DFT results

transition state for inward diffusion of C at NiSi(010) with mixed Ni/Si termination, lattice parameters b < a < c, 1.7 C atoms per nm², between the most stable sites in the 0–2.15 Å and 2.15–4.3 Å depth ranges; rev-vdW-DF2 (remark: the saddle leads to a state with a displaced host atom); largest displacement of a host atom: 1.52 Å; strain energy of the host lattice: 1.79 eV
dissociation of adsorbed SiCl₃N(CH₃)₂ to adsorbed N(CH₃)₂ and SiCl₃ on Si-terminated HfSi(210) (lattice constants b < c < a); RPBE//rev-vdW-DF2 (remark: only an estimate, as no saddle converged; further bonds break past the saddle); energy of the transition state relative to the gas-phase reactant: 0.74 eV
α-quartz silica, carbon replacing silicon paired with sulfur replacing oxygen, charge state +1, total spin 1/2, approximate point group C1; r2SCAN on HSE06 geometries; net spin on all the C atoms: 0.00 electrons; net spin on all the O atoms: 0.14 electrons; net spin on all the S atoms: 0.87 electrons; net spin on all the Si atoms: 0.00 electrons
NiSi2 [Fm-3m], Co on Ni's site, rich limits set by the pure elements or spontaneous vacancies, ignoring other compounds; r²SCAN (remark: not checked against measurements); solution energy (Ni-rich, Co from bulk Co): -1.34 eV; solution energy (Si-rich, Co from bulk Co): -1.67 eV
4H-silicon carbide, aluminum replacing silicon paired with the carbon vacancy, C at the h site, Si at the k site, total moment 0 μB for q = +1 and 1 μB for q = 0, metastable geometry for q = +1; DD-r2SCAN (remark: such values missed their lab check); vertical emission energy if radiative (electron capture at charge +1): 1.02 eV; vertical photoionization energy (electron release from charge 0): 1.96 eV; vertical emission energy if radiative (hole capture at charge 0): 1.55 eV; vertical photoionization energy (hole release from charge +1): 2.48 eV
GaP (F-43m) with Sn replacing 1.56% of the Ga atoms (3.9×10²⁰ cm⁻³), non-SOC calculation, ordered array of neutral impurities, host at its undoped r2SCAN lattice constants; r²SCAN (remark: not checked against measurements; the sampled k-points may miss some valleys); Fermi level above the conduction band edge (undoped host with as many electrons in jellium): 0.141 eV
IGZO, oxygen recoil atom, layered, Ga/Zn ordering, b < a < c, PKA with 2 Ga and 2 Zn nearest neighbours, 182 atoms at 0 K, fired in the [0.54 1 0.46] direction, 52° from the closest bond, track passing 1.1 Å from the In atom 4.6 Å ahead; r2SCAN molecular dynamics (remark: this method missed its lab check in oxides; may be off, as a trajectory didn't conserve energy well; may depend on the k-points and the cell's size); threshold displacement energy (for any lasting damage): 13.7 eV; threshold displacement energy (for a Frenkel pair, not necessarily of the struck atom): 13.7 eV
near-interface interstitial O atom in the Al₂O₃-on-Al₀.₂₅Ga₀.₇₅N(0001) stack, 5.4 Å into the Al0.25Ga0.75N from interface 2, the N face, (000-1), of Al0.25Ga0.75N against Al2O3, bonded to 2 Al + 2 Ga at charge +2, bonded to 2 Al + 1 N at charge 0; HISS (remark: one site in one model; includes a wider rearrangement of the stack; the defect moves or rebonds away from this site; the same calculation in HSE06 missed its lab check); transition level above valence band of Al0.25Ga0.75N (+2/0): 1.79 eV
beta-Si3N4 [P63/m], C on N's site next to Mg on Si's site, charge 0, spin 1/2, on the N site with 3 Si at a mean 1.73 Å, about C1 symmetry, nucleus: Si with 4 N at 1.71 to 1.89 Å, 2.68 Å from the atom with the most spin; r2SCAN on HSE06 geometries (remark: the isotropic part lacks core polarization); isotropic ²⁹Si hyperfine coupling a: -18.9 MHz; axial ²⁹Si hyperfine coupling b (A∥ = a + 2b): -2.11 MHz
additional O atom in a-ZrB₂, 2.07, 2.08, 2.08 and 2.10 Å from four nearby zirconium atoms, at one cell's lowest-energy site; r²SCAN (remark: a learned potential made the glass); Bader charge of O: -1.35 e; rough partial volume of O: 6.7 Å³; largest displacement of a host atom (one of B): 0.39 Å
hydroxyl-covered m-HfO₂(-111) with terminal OH at 2.3/nm², bridging OH at 2.3/nm² and H₂O at 2.3/nm², O atom (bonded to C, and to Hf of the surface) of intact adsorbed Mo(CO)6, at a coverage of 0.76/nm²; r2SCAN ΔSCF on r2SCAN+rVV10 geometries (remark: not checked against measurements); core-level O 1s binding-energy shift (relative to O bonded to C in gaseous hexacarbonylmolybdenum): -0.49 eV; initial-state part of the O 1s shift (relative to O bonded to C in gaseous hexacarbonylmolybdenum): 0.55 eV; final-state (screening) part of the O 1s shift (relative to O bonded to C in gaseous hexacarbonylmolybdenum): -1.04 eV
the aqueous reaction H2O + SiF3(SiH2OH) → SiH3(OH) + SiF3(OH), undissociated molecules at 1 mol/L in pure water, no explicit solvent; r2SCAN-D4/SMD//B3LYP-D4 (remark: checked against only a few measurements); Gibbs energy of reaction at 25 °C: -127.8 kJ/mol
zinc oxide, silver replacing zinc paired with sodium replacing zinc, q = 0, point group Cs; r²SCAN; mean distance from Na to 4 O neighbours (for the defect's Na): 2.192 Å; net spin moment: 2 μB
alpha-Al2O3 [R-3c], Ca on Al's site, charge +2, spin 3/2, about C3 symmetry, nucleus: Al with 6 O at 1.80 to 2.13 Å, 2.13 Å from the atom with the most spin, mean of 3 alike; HSE06 (remark: the ground state is unsure; the isotropic part lacks core polarization); principal ²⁷Al hyperfine value (smallest in size): -7.98 MHz; principal ²⁷Al hyperfine value (middle in size): -8.60 MHz; principal ²⁷Al hyperfine value (largest in size): -8.81 MHz
elementary step HCOOH* → HCO* + OH* over Mo(110) in the presence of 1.7 preadsorbed (CH₃)₃CN species per nm², A = 1.75 nm²; harmonic transition-state theory on rev-vdW-DF2 (remark: this method missed its lab check on clean surfaces' barriers); log10 of the forward rate constant in s⁻¹ (200 °C): 10.8; log10 of the forward rate constant in s⁻¹ (300 °C): 11.3; log10 of the forward rate constant in s⁻¹ (400 °C): 11.6; log10 of the backward rate constant in s⁻¹ (300 °C, per site at unit coverages): -3.0
wurtzite AlN [P63mc], Ga on Al's site next to a vacancy of Al, charge 0, spin 3/2, about Cs symmetry, nucleus: N with 3 Al at 1.86 to 1.88 Å, with the most spin, mean of 2 alike; r2SCAN on HSE06 geometries; quadrupole coupling eQVzz/h of ¹⁴N: 4.55 MHz; net spin on the atom (in its Voronoi cell): 0.687 electrons